WC gives PbZnSeTe in R3m a harmonic average of the effective mass of holes over crystal directions of 0.398 m_0.
DFT (PBE) predicts that NbLuO4 in Cmmm, orthorhombic has a harmonic average of the effective mass of holes over crystal directions of 3.462 m_0.
DFT (PBEsol) gives GaAgSeS in I2_12_12_1, orthorhombic a harmonic average of the effective mass of holes over crystal directions of 0.221 m_0.
DFT (PBE) predicts that HfO2 in P42/nmc (+3% biaxial strain in the (001) plane) (remark: doubtful) has a harmonic average of the effective mass of holes over crystal directions of 1.388 m_0.
r²SCAN+rVV10 predicts that SnZnO2 in P4mm, tetragonal (under 2 GPa) has a harmonic average of the effective mass of holes over crystal directions of 0.729 m_0.
DFT-LDA gives Mo2SeS3 in P3m1, trigonal (biaxially strained by +1.6% in the (0001) plane) a harmonic average of the effective mass of holes over crystal directions of 0.701 m_0, a strain-induced change in total energy of 7.289 meV/atom and an average in-plane stress (σxx + σyy)/2 (tensile > 0) of 4.256 GPa.
DFT (PBEsol) gives Al5GaSb6 in P3m1, trigonal a harmonic average of the effective mass of holes over crystal directions of 0.118 m_0.
r2SCAN meta-GGA gives AlNa3P2 in C2/c, monoclinic (biaxially strained by -3% in the (001) plane) a harmonic average of the effective mass of holes over crystal directions of 1.454 m_0, a strain-induced change in total energy of 7.625 meV/atom and an average in-plane stress (σxx + σyy)/2 (tensile > 0) of -1.799 GPa.